crystal  symmetry  system  method  maximum atomic displacement in the host lattice [Å]
ordered Hf₀.₂₅Ti₀.₇₅O₂  C222  neutral O self-interstitial, 36-atom simulation cell  DFT (r2SCAN)  0.715
ZrAg₂Rb₂Se₂Te₂  C2  neutral Se self-interstitial, 36-atom simulation cell  hybrid DFT (HSE06)  1.016